First-principles data

* orthorhombic InGa$_5$As$_3$Sb$_3$ (Pmm2), neutral As antisite on the Sb site (As$_\text{Sb}$) (site 1 of 3), 24-atom supercell, elemental reference states: DFT-r2SCAN defect formation enthalpy ΔH$_f$ -0.47 eV
* hexagonal Sb$_2$Te, Ag at the Sb position (Ag$_\text{Sb}$) (site 3 of 3), 4.17% Ag doping: rev-vdW-DF2 density of states within about 0.4 eV of the Fermi energy 0.284 states/eV per atom
* tetragonal SrRuSn$_3$ (I4mm), Al at the Sn position (Al$_\text{Sn}$) (6-fold site), substituted fraction x = 1/15: DFT-r2SCAN substitution energy E$_{sub}$ 0.04 eV
* hexagonal Zr$_6$FeGa$_2$ (P$\bar{6}$2m), Pb at the Ga position (Pb$_\text{Ga}$), substituted fraction x = 1/6: PET-MAD-S 1.6 (machine-learned potential) substitution energy E$_{sub}$ 0.43 eV